Simulation summary

PET-OMat-S (machine-learned potential) run on Nb2CSi (space group No. 166) finished: compression modulus = 179 GPa
PBE run on simple cubic Bi, 0.5 GPa finished: compression modulus = 48 GPa [lab value: Bi (R-3m) at ambient pressure: bulk modulus 31.3 GPa (cast)]